At the LDA level, the (001) surface of orthorhombic MnAl2Ge in Cmcm (3.9 Å film) (remark: doubtful: it includes the strain energy of another functional's geometry) shows a surface energy per unit area of 1.86 J/m2.
According to PBEsol, the (010) surface of Ga3AlN2As2 in Cm (7.1 Å film) has a surface energy per unit area of 0.14 J/m2.
At the mBEEF level, the (10-10) surface of Ca2Mg3Ir in P63/mmc (10.2 Å film) (remark: doubtful: it includes the strain energy of another functional's geometry) shows a surface energy per unit area of 0.69 J/m2.
According to r2SCAN, the (001) surface of tetragonal Zr4Al in I4/m (6.4 Å film) has a surface energy per unit area of 1.60 J/m2.
At the LDA level, the (010) surface of orthorhombic Co3PdNi in Cmcm (11.2 Å film) (remark: doubtful: it includes the strain energy of another functional's geometry) shows a surface energy per unit area of 2.27 J/m2.
According to PBEsol, the (110) surface of monoclinic MgGa5 in C2/m (11.0 Å film) has a surface energy per unit area of 0.67 J/m2.
At the WC level, the (110) surface of tetragonal V3Mo2Rh in P4/mmm (6.4 Å film) (remark: doubtful: it includes the strain energy of another functional's geometry) shows a surface energy per unit area of 2.84 J/m2.
According to HSE06, the (010) surface of monoclinic Cu2HgIn2S5 in Cm (7.9 Å film) (remark: doubtful: it includes the strain energy of another functional's geometry) has a surface energy per unit area of 0.40 J/m2.
According to PET-OMat-S (machine-learned potential), the (010) surface of orthorhombic Ti2Cu3Al in Cmmm (12.7 Å film) has a surface energy per unit area of 1.84 J/m2.
At the PBEsol level, the (100) surface of ThCr2Si2-type ErFe2Ge2 (3.9 Å film) shows a surface energy per unit area of 1.65 J/m2.
According to AM05, the (110) surface of cubic cesium hexachlororuthenate(IV) in Fm-3m (3.6 Å film) (remark: doubtful: it includes the strain energy of another functional's geometry) has a surface energy per unit area of 0.15 J/m2.
According to PBEsol, the (100) surface of Ga4Al2AsSb5 in C2 (12.8 Å film) has a surface energy per unit area of 0.60 J/m2.
According to HISS, the (110) surface of monoclinic Au3Sn2Bi2 in C2/m (8.1 Å film) (remark: doubtful: it includes the strain energy of another functional's geometry) has a surface energy per unit area of 0.45 J/m2.
At the HSE06 level, the (11-20) surface of trigonal Y2CuAl3 in P3m1 (8.9 Å film) (remark: doubtful: it includes the strain energy of another functional's geometry) shows a surface energy per unit area of 1.43 J/m2.
According to HSE12s, the (110) surface of tetragonal Mg3PtAu2 in P4/mmm (9.0 Å film) (remark: doubtful: it includes the strain energy of another functional's geometry) has a surface energy per unit area of 1.00 J/m2.
According to PET-OMAD-S (machine-learned potential), the (001) surface of tetragonal La2AsSe in I41/amd (12.1 Å film) has a surface energy per unit area of 0.53 J/m2.
At the r2SCAN level, the (100) surface of monoclinic In3Ga2As5 in C2 (9.4 Å film) shows a surface energy per unit area of 0.98 J/m2.
According to HSE06, the (110) surface of orthorhombic TiV2Ir in Ama2 (7.8 Å film) (remark: doubtful: it includes the strain energy of another functional's geometry) has a surface energy per unit area of 3.14 J/m2.
At the BLYP level, the (010) surface of orthorhombic Ir5RhAl6 in Cmmm (12.7 Å film) (remark: doubtful: it includes the strain energy of another functional's geometry) shows a surface energy per unit area of 1.13 J/m2.
At the r2SCAN+SOC level, the (010) surface of orthorhombic SrLaIr2Ge4 in Amm2 (11.0 Å film) (remark: doubtful: it includes the strain energy of another functional's geometry) shows a surface energy per unit area of 1.20 J/m2.
According to PET-OMat-S (machine-learned potential), the (001) surface of clinopyroxene SrCoGe2O6 (7.9 Å film) has a surface energy per unit area of 0.75 J/m2.
At the PET-OMat-S+D3(BJ) (machine-learned potential) level, the (010) surface of orthorhombic MgVO3 in Cmcm (10.1 Å film) shows a surface energy per unit area of 0.99 J/m2.
According to HSE06, the (110) surface of tetragonal Ba5Zn4Ga in P4/mmm (5.6 Å film) (remark: doubtful: it includes the strain energy of another functional's geometry) has a surface energy per unit area of 0.42 J/m2.
At the HSE06 level, the (100) surface of SrZn2GeSi in I4mm (8.7 Å film) (remark: doubtful: it includes the strain energy of another functional's geometry) shows a surface energy per unit area of 0.82 J/m2.